Simulation summary

Compound  Symmetry  Case  Theory  Result
HfSi4C5  R3m  cell parameters taken from TiSi4C5  DFT-PBEsol  mean distance to the nearest neighbour 1.883 Å; mean distance from the Hf site to its 4 nearest neighbours 2.072 Å
GeSi2O6  C222  +3.6% biaxial strain parallel to (100)  DFT-PBEsol  energy relative to the unstrained cell 19.25 meV/atom; mean in-plane stress, positive in tension 6.057 GPa
Ga4P3As  Amm2  -  DFT-r2SCAN  lowest optical phonon at the zone centre (negative if imaginary) 72.79 cm⁻¹; mean electronic relative permittivity 9.819; long-wavelength refractive index (mean over directions) 3.134
K4Ni2VO6  C2/m  -  PBE+U  largest spin moment on one atom 0.940 μB
Hf2CoPt3Si4  P-4m2  +4.5% biaxial strain parallel to (001)  DFT-PBE  volume 16.0 Å³/atom
In4V2O7  P-3m1  -  DFT-PBE  formation energy -1.69 eV/atom
CuAg  Pm-3m  -  DFT-r2SCAN  volume 14.5 Å³/atom
RuPd2NiSi2  P3m1  -  DFT-PBEsol  lattice constant a 4.118 Å; lattice constant c 5.295 Å; density 9.156 g/cm³; mean distance to the nearest neighbour 2.466 Å
ordered RbCl0.6Br0.4  Immm  +0.5% biaxial strain parallel to (001)  DFT-PBEsol  mean electron effective mass 0.40 m_e
Sb2S3  R-3m  -  SevenNet-0+D3(BJ) (machine-learned potential)  elastic constant C44 17.38 GPa; Poisson's ratio (Hill average) 0.360
Hf2ZrMoO8  Amm2  -  PET-OMat-S (machine-learned potential)  lowest optical phonon at the zone centre (negative if imaginary) 88.60 cm⁻¹
InGaSe3  C2/m  -  DFT-r2SCAN  density 5.595 g/cm³; mean distance to the nearest neighbour 2.562 Å; lattice constant a 16.56 Å; lattice constant b 4.000 Å; lattice constant c 7.756 Å; β of the conventional cell 103.1 °